We ran r2SCAN+rVV10 on a surface Mo atom (bonded to 10 Mo, and to 2 Cl of the adsorbate; 0.1 Å above the adsorbate-free surface's top heavy atom) beside the adsorbed product of the step MoCl3* → MoCl2* + Cl* (earlier: MoCl5 dissociates at its bond to Cl, then the fragment gives Cl to the face) on clean Mo(110) surface (coverage 0.89 per nm²) (remark: the product may have lower forms) and found that its Mo-Mo bond length (min) is 2.70 angstrom, its maximum Mo–Mo bond length is 3.18 angstrom, its minimum Mo–Cl bond distance to the adsorbed species is 2.59 angstrom and its maximum Mo–Cl bond distance to the adsorbate is 2.62 angstrom.